Simulation summary

Compound, Space group, Method, Remark, Result
HfSn3O8, I-42m, BEEF-vdW, doubtful: the cell and its end members may not have kept one structure, energy of mixing from HfO2 and SnO2 in the P42/nmc structure -8.745 meV/atom
Al₃In₅P₄Sb₄, "R3m, rhombohedral", HISS+SOC, -, theoretical band gap 0.16 eV